compound & symmetry & method & result \\
\hline
La4GeTe3 & I4/mmm & r2SCAN+rVV10 & average Bader charge of La 1.53 e; average Bader charge of Ge -1.88 e; average Bader charge of Te -1.41 e \\
MgHf(SO4)3 & R3c, No. 161 & r2SCAN & average Bader charge of Mg 1.81 e; average Bader charge of Hf 2.86 e; average Bader charge of S 4.17 e; average Bader charge of O -1.43 e \\
CaScRh & P4/nmm & r2SCAN & average Bader charge of Ca 1.28 e; average Bader charge of Sc 1.36 e; average Bader charge of Rh -2.64 e \\
Bi5S7 & C2/m, No. 12 & r2SCAN+rVV10 & average Bader charge of Bi 1.30 e; average Bader charge of S -0.93 e \\
V8C3N2 & C2/m, No. 12 & r2SCAN & average Bader charge of V 1.11 e; average Bader charge of C -1.80 e; average Bader charge of N -1.72 e \\
La4N2Se3 & C2/c, No. 15 & r2SCAN+rVV10 & average Bader charge of La 1.84 e; average Bader charge of N -1.70 e; average Bader charge of Se -1.32 e \\
LaPt3P & I4mm, No. 107 & r2SCAN & average Bader charge of La 1.70 e; average Bader charge of Pt -0.58 e; average Bader charge of P 0.05 e \\
Rb2SiSeS2 & C2/m, No. 12 & r2SCAN+rVV10 & average Bader charge of Rb 0.82 e; average Bader charge of Si 2.56 e; average Bader charge of Se -1.32 e; average Bader charge of S -1.44 e \\
MgCu3Zn3 & P63/m, No. 176 & r2SCAN & average Bader charge of Mg 1.58 e; average Bader charge of Cu -0.50 e; average Bader charge of Zn -0.02 e \\
Sc4Rh3Ga & P4/mmm, No. 123 & r2SCAN & average Bader charge of Sc 1.54 e; average Bader charge of Rh -1.65 e; average Bader charge of Ga -1.24 e \\
Sc4AuC3 & P63/mmc, No. 194 & r2SCAN & average Bader charge of Sc 1.71 e; average Bader charge of Au -0.88 e; average Bader charge of C -1.99 e \\
Ba2InNbO6 & P4/mmm, No. 123 & r2SCAN & average Bader charge of Ba 1.59 e; average Bader charge of In 1.96 e; average Bader charge of Nb 2.84 e; average Bader charge of O -1.33 e \\
CuSe2 & C2/m & r2SCAN & average Bader charge of Cu 0.52 e; average Bader charge of Se -0.26 e \\
Zr2Pd2In & P4/mbm, No. 127 & r2SCAN & average Bader charge of Zr 1.63 e; average Bader charge of Pd -1.48 e; average Bader charge of In -0.30 e \\
Hf2Ti4TaNb2 & P-1, No. 2 & r2SCAN & average Bader charge of Hf 0.59 e; average Bader charge of Ti 0.59 e; average Bader charge of Ta -1.42 e; average Bader charge of Nb -1.07 e \\
ScZr3Ru4 & Pmmm, No. 47 & r2SCAN & average Bader charge of Sc 1.54 e; average Bader charge of Zr 1.55 e; average Bader charge of Ru -1.55 e \\